First-principles data

Q: What does DFT (LDA) give for C5F3BrOS (P21/c) (remark: doubtful: it includes the strain energy of another functional's geometry)?
A: The ΔEf is -0.66 eV per atom.